{"formula": "Y3Pd4Ga4", "sg": "No. 71", "xc": "PET-MAD-S 1.6 (machine-learned potential)", "E_form [eV/atom]": -0.9}
{"formula": "Ag3LaGa2O6", "sg": "C2/m", "xc": "SevenNet-0 (machine-learned potential)", "E_form [eV/atom]": -1.5}